Calculated properties

Calculations on ScNaS$_2$ (space group R$\bar{3}$m, #166) (temperature: 300, bands: hse06, doping: 18) with Boltzmann transport at a constant relaxation time (r2SCAN's bands fitted to HSE06's, without spin-orbit coupling) yield a S (CRTA, p = 10¹⁸ cm⁻³, T = 300 K) of 560 uV/K, a hole conductivity effective mass at p = 10¹⁸ cm⁻³ and 300 K of 0.72 m0, a p-type Fermi surface complexity factor N$_v$*K* (10¹⁸ cm⁻³, 300 K) of 3.6, a p-type PF_max (300 K, τ = 10 fs) of 13.4 μW/(cm K²), a maximum p-type power factor along the best axis at 300 K (τ = 10 fs) of 19.8 μW/(cm K²) and a p-type PF_best/PF_worst at 300 K and the optimal doping for the best axis of 35.5.